Within r2SCAN, YThGe2 (Amm2) is found to have a magnetization M of 0.00 μB per atom.
Cr(HF$_{2}$)$_{3}$ (R$\bar{3}$) was studied in r2SCAN+U+rVV10 (remark: the magnetic order is undecided), where its magnetization M equals 0.30 μB per atom.